Within DFT-r2SCAN, cubic ScBa2AsO6 (Fm-3m) is found to have a DOS effective mass md* of the conduction band of 1.2 m_e, an effective density of states in the conduction band at 300 K of 3.3e+19 cm^-3, an energy distance from the lowest conduction band to the next of 1.20 eV, an effective hole mass of 2.1 m_e, a density of states effective mass of holes of 7.0 m_e and an effective density of states in the valence band at 300 K of 4.7e+20 cm^-3. Within r2SCAN+rVV10, triclinic C11H9ClN2O4 (P-1) is found to have an E_hull of 510 meV per atom, a cohesion energy of 4.83 eV atom⁻¹ and a crystal density of 1.66 g/cc. tetragonal Ga4Cu3RuCa2 (P-4m2) was studied in DFT-r2SCAN, where its number of 4d electrons per ruthenium atom in filled states equals 7.6, its normalized first moment of the occupied Ru 4d projected density of states about EF equals -1.88 eV, its number of 3d electrons per copper atom in filled states equals 9.7, its normalized first moment of the occupied Cu 3d projected density of states about EF equals -3.33 eV, its number of 4s electrons per gallium atom in filled states equals 1.3 and its normalized first moment of the occupied Ga 4s projected density of states about EF equals -6.40 eV. Within r2SCAN+SOC, monoclinic Al2SrCl8 (P2/c) is found to have a valence-band spin-splitting energy of 0.00 meV, a VB spin-splitting coefficient α of 0.00 eV Å, a CB spin splitting of 0.00 meV and a k-linear conduction-band spin-splitting coefficient of 0.00 eV Å. monoclinic NpNa2S3 (C2/m) was studied in DFT-r2SCAN, where its separation of the two highest valence bands in the VBM spin channel equals 0.00 eV. Within DFT-r2SCAN, orthorhombic Al3Zr (Pmmn) is found to have a mean Bader charge on zirconium atoms of 0.91 e and a mean Bader charge on aluminum atoms of -0.30 e. tetragonal BiSr4NTe (I4mm) was studied in r2SCAN+rVV10, where its average atomic basin volume of strontium from Bader analysis equals 20.7 Å^3, its average atomic basin volume of bismuth from Bader analysis equals 60.8 Å^3, its average atomic basin volume of nitrogen from Bader analysis equals 20.6 Å^3 and its average atomic basin volume of tellurium from Bader analysis equals 55.4 Å^3. rhombohedral Cu6Pt2Pd3 (R-3m) was studied in DFT-r2SCAN, where its density of electronic states at εF equals 0.41 per eV per atom. tetragonal Pu2CePN5 (I4/mcm) was studied in DFT-r2SCAN, where its absolute local spin moment on Ce including SOC equals 0.82 μ_B, its absolute local spin moment on Pu including SOC equals 3.90 μ_B, its absolute local spin moment on N including SOC equals 0.07 μ_B and its net spin moment with SOC equals 9.66 μB per formula unit. Within DFT-r2SCAN, cubic Pd3TlO4 (Fm-3m) is found to have a K/μ of 3.90, a vl of 4.97 km s⁻¹, a S-wave velocity VS of 2.17 km s⁻¹, a Debye velocity of 2.45 km s⁻¹, a Debye temperature TD of 304 K and an amorphous limit of the lattice thermal conductivity of 0.90 W/(m K). tetragonal SnNi6Sb (P4/mmm) was studied in DFT-r2SCAN, where its CIE 1976 lightness equals 82, its a* value equals 1, its b* (CIELAB color) equals 11 and its CIELAB chroma C* equals 12. orthorhombic GaIr4Sc3 (Pmmm) was studied in DFT-r2SCAN, where its bare intraband plasma frequency ħω_p equals 2.00 eV, its minimum principal-axis bare plasma energy ħω_p,min equals 1.44 eV, its lowest plasmon energy equals 13.16 eV, its plasmonic figure of merit −ε′/ε″ at 633 nm equals 0.16, its opaque-surface solar absorptance α_sol equals 42 % and its visible transmittance T_vis at a film thickness of 10 nm equals 31 %.